Simulation summary

trisilylamine adsorbed on bare Pt(111), coverage 0.94 per nm², reacted: split into Si3NH3 (on Pt) and 6 × H (on Pt), 6 Si-H bonds opened
functional: rev-vdW-DF2
shortest bond from adsorbate Si to surface Pt: 2.32 Å

Si-terminated PtSi(011) with adsorbed cyclo[C(CH3)(SiH)CHCHCHCH] (axes b < a < c)
functional: rev-vdW-DF2
shortest Si–Pt bond length between adsorbate and surface: 2.42 Å
shortest C–Si bond length between adsorbate and surface: 1.94 Å
longest C-C bond length in the adsorbate: 1.59 Å
C–Si bond length in the adsorbate: 1.93 Å
Si–H bond length in the adsorbate: 1.51 Å